First-principles data

anti-K2NiF4-type Bi2Ca4O, (100) surface plane, slab thickness = 9.4 Å by r2SCAN → mean nearest-neighbour (NN) spacing 2.699 Å, slab thickness between the outermost nuclei 7.769 Å, minimum interatomic distance 2.338 Å
YSc5N6 (C2/m), Zr substituting for Sc (site 3 of 3), 1 in 15 by PBE → lattice parameter along the a axis 10.75 Å, lattice parameter b 3.240 Å, lattice constant c 9.174 Å, ⟨d_NN⟩ (dopant site, 6-fold coordination) 2.251 Å, relative change in volume per atom 0.042 %
Li4Zn4As3P (P-43m) by PBE → CBM effective mass 0.07 mₑ
tetragonal cesium bifluoride, neutral missing hydrogen atom (v_H), pure-element reservoirs, 32-atom supercell by PBEsol → formation energy E_f 3.94 eV
ordered Si0.5Sn0.25Ge0.25 (P4/mmm) by PBE → E_form 0.40 eV per atom
InCdScO4 (R3m) by MACE-MPA-0 (machine-learned potential) → elastic stiffness coefficient c44 25.29 GPa, Hill-averaged Poisson ratio 0.374, longitudinal sound speed in the polycrystalline material 5.575 km s⁻¹, shear sound speed (polycrystalline) 2.497 km s⁻¹, Debye temperature from elastic constants 346.2 K
ordered LiCl0.5I0.5 (R-3m), (11-20) surface plane, slab thickness = 8.0 Å by PBE → surface formation energy 0.07 J m-2
Hf2Zr2CN3 (R3m), O substituting for N (next to 3 Hf and 3 Zr), 8.33% O by PBE → DOS within ~0.4 eV of E_F 0.283 states/eV per atom
In2Al3P5 (Cm), neutral In-on-Al antisite (site 1 of 2), 30-atom cell, from the pure elements by LDA (remark: doubtful: it includes the strain energy of another functional's geometry) → formation energy E_f 0.79 eV
ordered Al0.75Ga0.25Sb0.25As0.75 (R3m) by r2SCAN → longitudinal sound speed in the polycrystalline material 5.420 km s⁻¹, shear sound speed (polycrystalline) 3.132 km s⁻¹, Debye temperature from elastic constants 356.9 K
copper indium diselenide (P3m1), (11-20) surface plane, slab thickness = 6.1 Å by PBE+D3(BJ) → conduction band minimum below the vacuum level 4.44 eV [experimental value: CuInSe2 (chalcopyrite, I-42d): electron affinity = 4.6 eV (300 K)]
NbWS3Se (P3m1) by PBE+D3(BJ) → lattice parameter along the a axis 3.260 Å, lattice constant c 12.13 Å
ReAgLiI6 (R3) by LDA → maximum atom-resolved spin moment 1.953 Bohr magnetons
K4MnZnTe4 (I222) by mBJ → maximum atom-resolved spin moment 4.315 Bohr magnetons
Co2Ir (Immm) by SevenNet-l3i5 (machine-learned potential) (remark: without LO-TO splitting) → top zone-centre optical mode 271 cm^-1
InSb3Te6 (Cm), two-dimensional crystal, 1L by PBE+D3 (remark: doubtful) → ionisation energy 4.69 eV